Relaxed structures from a DFT study of interstitial Cl in InAl7N8 (Cm)

They can include metastable forms and reference structures, such as a clean host or a free molecule. Learned potentials proposed many of the starting structures, and made any amorphous part.

A periodic cell (Al28ClIn4N32, charge +1), relaxed in r2SCAN with forces of up to 0.49 eV/Å left:
65
Lattice="-5.0701 6.3149 5.4776 5.0701 6.3149 -5.4776 -5.1002 6.3149 -5.4806" pbc="T T T"
Al -0.028 11.035 -8.263
Al -2.484 9.432 -7.748
N -0.663 9.433 -7.52
Al 2.428 9.433 -7.444
Al -2.506 12.561 -7.306
N -0.603 12.578 -7.309
Al -2.603 15.748 -7.293
Cl -3.871 9.434 -5.981
N -2.957 6.329 -5.467
In -5.075 6.353 -5.482
In -0.093 9.432 -5.501
N 2.153 9.431 -5.49
In -5.074 12.512 -5.481
N -2.956 12.537 -5.466
Al -0.019 12.627 -5.479
N -3.18 15.748 -5.466
N -2.504 9.433 -5.052
Al -2.563 14.17 -4.57
Al 2.375 7.758 -4.452
N -5.749 14.256 -4.523
N -5.749 17.238 -4.522
Al -2.355 7.714 -4.363
N -0.491 7.686 -4.425
N -5.929 7.912 -4.414
N -5.929 10.954 -4.414
Al -2.354 11.151 -4.363
N -0.49 11.179 -4.425
N -3.216 4.708 -2.773
Al -0.059 4.713 -2.773
N 1.902 4.739 -2.832
Al -5.099 14.145 -2.786
N -3.217 14.158 -2.773
N -3.194 7.833 -2.683
Al 0.011 7.823 -2.654
Al -5.127 7.869 -2.737
Al -5.126 10.997 -2.738
N -3.194 11.033 -2.683
Al 0.012 11.042 -2.654
N 1.888 7.822 -2.634
N -0.723 6.249 -1.953
N -5.792 9.433 -1.972
N -0.725 12.617 -1.953
N -0.751 3.118 -1.916
Al -2.515 9.433 -1.851
Al -2.612 6.246 -1.823
N -0.597 9.433 -1.829
Al -7.577 12.619 -1.828
N -5.674 12.603 -1.832
Al -2.613 12.62 -1.821
Al -0.953 3.118 0.044
N -3.179 6.286 -0.018
In -5.063 9.432 -0.023
N -2.954 9.433 -0.021
Al -0.024 9.433 0.012
Al -5.09 12.553 -0.002
N -3.18 12.579 -0.017
Al -2.519 7.826 0.849
Al -2.519 11.04 0.85
Al -7.634 11.011 0.907
Al -2.696 4.792 1.024
N -5.765 7.75 0.969
N -5.765 11.115 0.969
N -3.169 7.811 2.644
Al -5.129 7.838 2.705
N -3.182 4.729 2.842

A periodic cell (Al28ClIn4N32, charge +1), relaxed in r2SCAN with forces of up to 0.18 eV/Å left:
65
Lattice="-5.0701 6.3149 5.4776 5.0701 6.3149 -5.4776 -5.1002 6.3149 -5.4806" pbc="T T T"
Al -0.034 11.033 -8.261
Al -2.504 9.432 -7.782
N -0.683 9.433 -7.517
Al 2.425 9.433 -7.434
Al -2.506 12.557 -7.31
N -0.605 12.579 -7.312
Al -2.6 15.748 -7.292
Cl -3.835 9.432 -5.972
N -2.959 6.331 -5.469
In -5.072 6.356 -5.479
In -0.124 9.433 -5.499
N 2.144 9.432 -5.493
In -5.071 12.509 -5.479
N -2.958 12.535 -5.469
Al -0.02 12.628 -5.482
N -3.183 15.748 -5.467
N -2.499 9.432 -4.987
Al -2.566 14.17 -4.574
Al 2.378 7.771 -4.456
N -5.748 14.254 -4.525
N -5.749 17.241 -4.524
N -0.482 7.677 -4.42
N -5.92 7.914 -4.418
N -5.92 10.951 -4.418
N -0.483 11.188 -4.42
Al -2.351 7.702 -4.349
Al -2.351 11.162 -4.349
N -3.219 4.703 -2.775
Al -0.062 4.716 -2.778
N 1.889 4.744 -2.847
Al -5.105 14.148 -2.784
N -3.219 14.163 -2.774
N -3.193 7.827 -2.674
Al 0.017 7.823 -2.653
Al -5.122 7.87 -2.74
Al -5.122 10.995 -2.74
N -3.193 11.039 -2.673
Al 0.017 11.044 -2.653
N 1.893 7.823 -2.632
N -5.789 9.433 -1.969
N -0.746 3.118 -1.918
N -0.724 6.249 -1.949
N -0.725 12.617 -1.949
Al -2.615 6.241 -1.82
Al -2.518 9.433 -1.848
N -0.599 9.433 -1.831
Al -7.578 12.623 -1.833
N -5.676 12.601 -1.836
Al -2.615 12.625 -1.819
Al -0.933 3.118 0.034
N -3.179 6.276 -0.019
In -5.062 9.432 -0.024
N -2.953 9.433 -0.014
Al -0.028 9.434 0.011
Al -5.091 12.552 -0.005
N -3.18 12.589 -0.018
Al -2.518 7.814 0.841
Al -2.518 11.052 0.842
Al -7.636 11.01 0.903
Al -2.692 4.779 1.02
N -5.768 7.753 0.964
N -5.768 11.113 0.964
N -3.181 7.806 2.63
Al -5.132 7.835 2.7
N -3.176 4.728 2.844
